Calculated properties

wurtzite HgTe (in the CdTe lattice) was studied in PBE, where its elastic constant C44 equals 10.48 GPa, its Poisson's ratio (Hill average) equals 0.347, its longitudinal speed of sound in a polycrystal equals 2.676 km/s, its transverse speed of sound in a polycrystal equals 1.294 km/s and its elastic Debye temperature equals 130.8 K. When unstrained HgTe (F-43m) is measured, the Poisson's ratio is 0.35 (290 K, Hill average from single-crystal stiffnesses), the longitudinal speed of sound is 2.76 km/s (298 K) and the Debye temperature is 142.8 K (from elastic constants, limit T to 0 K).

B₂AsSb (P3m1) was studied in PET-OMat-S+D3(BJ) (machine-learned potential), where its elastic constant C44 equals 82.22 GPa, its Poisson's ratio (Hill average) equals 0.173, its Vickers hardness (empirical estimate) equals 14.63 GPa, its longitudinal speed of sound in a polycrystal equals 6.527 km/s, its transverse speed of sound in a polycrystal equals 4.105 km/s and its elastic Debye temperature equals 536.6 K.

Cd₂Co₃Ni₃C₂ (P-4m2) was studied in PET-OMat-S (machine-learned potential), where its elastic constant C44 equals 59.76 GPa.

Within revPBE+D3, In₂GaAs₃ (I-4m2) is found to have an elastic constant C44 of 37.41 GPa, a Poisson's ratio (Hill average) of 0.289, a Vickers hardness (empirical estimate) of 4.230 GPa, a longitudinal speed of sound in a polycrystal of 4.230 km/s, a transverse speed of sound in a polycrystal of 2.303 km/s and an elastic Debye temperature of 253.5 K.

AuInO₂ (R-3m) (in the AgInO₂ lattice) was studied in MACE-MPA-0 (machine-learned potential), where its elastic constant C44 equals 30.32 GPa, its Poisson's ratio (Hill average) equals 0.336, its longitudinal speed of sound in a polycrystal equals 4.146 km/s, its transverse speed of sound in a polycrystal equals 2.062 km/s and its elastic Debye temperature equals 275.9 K.

NbCd3 (Pm-3m) was studied in PBE, where its elastic constant C44 equals 59.76 GPa, its Poisson's ratio (Hill average) equals 0.286, its longitudinal speed of sound in a polycrystal equals 4.191 km/s, its transverse speed of sound in a polycrystal equals 2.295 km/s and its elastic Debye temperature equals 279.4 K.

Within PET-MAD-S 1.6 (machine-learned potential), Ge₄S₃Se (R-3m) is found to have an elastic constant C44 of 55.78 GPa.

Within PET-OMAD-S (machine-learned potential), Cs₂CuAsBr₆ (P4/mmm) is found to have an elastic constant C44 of 13.84 GPa.

Within PET-OMat-S (machine-learned potential), MgCdCa₂O₄ (P3m1) is found to have an elastic constant C44 of 55.85 GPa, a Poisson's ratio (Hill average) of 0.345, a longitudinal speed of sound in a polycrystal of 6.002 km/s, a transverse speed of sound in a polycrystal of 2.918 km/s and an elastic Debye temperature of 392.2 K.

Within PBEsol, γ′-NbCo₃ is found to have an elastic constant C44 of 177.8 GPa.

Within rigid-ion Morse (force field), SnSiO₄ (P-3m1) is found to have an elastic constant C44 of 18.09 GPa and a Poisson's ratio (Hill average) of 0.367.

TiZr₂SiO₈ (I-4) was studied in SevenNet-0 (machine-learned potential), where its elastic constant C44 equals 38.79 GPa, its Poisson's ratio (Hill average) equals 0.388, its longitudinal speed of sound in a polycrystal equals 7.188 km/s, its transverse speed of sound in a polycrystal equals 3.076 km/s and its elastic Debye temperature equals 471.2 K.